DFT results

| formula | case | theory | remark | ²⁹Si HFC A_xx (principal value of smallest magnitude) [MHz] | ²⁹Si A-tensor principal component of second-largest magnitude [MHz] | ²⁹Si A-tensor eigenvalue of greatest magnitude [MHz] |
|---|---|---|---|---|---|---|
| diamond cubic elemental silicon | complex of manganese in an interstitial position and gallium on a lattice site, charge 0, spin 2, about Cs symmetry, nucleus: Si with 4 Si at 2.33 to 2.36 Å, 4.82 Å from the atom with the most spin, mean of 2 alike | HSE06 | the isotropic part lacks core polarization | -3.88 | -3.95 | -6.39 |